Task: estimate the r2SCAN result for orthorhombic CaTiO<sub>3</sub> (space group No. 62) (+1% biaxial strain in the (001) plane).
Answer: electron band mass 0.75 m_e

Task: estimate the r2SCAN result for ScIn<sub>2</sub>GaN<sub>4</sub> (space group No. 12).
Answer: average distance from the Ga site to its 6 nearest neighbors 2.195 Å

Task: estimate the r2SCAN result for Ag2In4Sn (space group I4mm) (+2.4% biaxial strain in the (100) plane).
Answer: computed band gap 0.00 eV

Task: estimate the PBEsol result for ZrGeSiO<sub>6</sub> (space group No. 3) (at 5 GPa).
Answer: atomic volume 17.3 Å³ per atom

Q: What does PBE+D3 give for a sheet of SnMgO2 (-1.5% uniaxial strain along a shortest lattice vector)?
A: The strain energy is 0.688 meV/atom and the σ<sub>2D</sub> (uniaxial, tensile positive) is -0.375 N/m.

Task: estimate the PET-OMAD-S (machine-learned potential) result for Au<sub>3</sub>NbSe<sub>4</sub> (space group No. 215) (remark: without LO-TO splitting).
Answer: maximum zone-center phonon frequency (no LO-TO splitting) 267 1/cm

Task: estimate the PBE result for ZrTi<sub>2</sub>MoN<sub>4</sub> (space group No. 160) (at 1.5 GPa).
Answer: computed band gap 0.00 eV

Task: estimate the Tersoff (force field) result for SiC<sub>2</sub> (space group No. 164) (+1% biaxial strain in the (0001) plane).
Answer: strain energy 29.48 meV/atom and average in-plane stress (σ<sub>xx</sub> + σ<sub>yy</sub>)/2 (tensile > 0) 32.77 GPa

Task: estimate the HSE06 result for AlScO3 (space group Pnma).
Answer: computed min. direct gap 5.175 eV

Q: What does PBEsol give for Pt<sub>3</sub>CoGeSi<sub>3</sub> (space group No. 6)?
A: The DOS within ~0.2 eV of E<sub>F</sub> is 0.280 states/eV per atom.

Q: What does optB86b-vdW give for B1 VC (remark: without LO-TO splitting)?
A: The maximum zone-center phonon frequency (no LO-TO splitting) is 556 1/cm.

Q: What does LDA give for Mo<sub>4</sub>Se<sub>5</sub>S<sub>3</sub> (space group No. 8) (-1% uniaxial strain along [010])?
A: The computed min. direct gap is 1.371 eV.

Task: estimate the r2SCAN result for Sr<sub>2</sub>ZnBi<sub>2</sub> (space group No. 72).
Answer: maximum distance from Bi to its first-shell neighbors 2.830 Å

Q: What does PBE0@PBE give for Mo<sub>2</sub>S<sub>3</sub>Se (space group No. 11) (+1.5% uniaxial strain along [010])?
A: The computed min. direct gap is 2.506 eV.

Task: estimate the SevenNet-0+D3(BJ) (machine-learned potential) result for LaAlO3 (space group P3m1) (on the lattice of GdAlO3) (remark: without LO-TO splitting).
Answer: maximum zone-center phonon frequency (no LO-TO splitting) 698 1/cm

Task: estimate the PBEsol result for NaZnGa<sub>8</sub> (space group No. 12).
Answer: atomic volume 19.5 Å³ per atom